Q: What does PBEsol give for the band of the bend of CH bonded to two C and Hf (mixed with the C-C stretch of CH bonded to two C and Hf; the 3rd highest in wavenumber of 6 such; 4 modes per cell) at the reacting site after the step O-H* + HfCp2Cl2 → O-Hf(C5H5)2Cl* + HCl on α-cristobalite SiO2(101) slab bearing 4.9 single silanols (≡Si-OH) per square nanometer of surface (cell area 1.6 nm²) (remark: such values missed their lab check in r2SCAN+rVV10; the product may have lower forms)?
A: The mean harmonic wavenumber weighted by IR intensity is 1049 1/cm.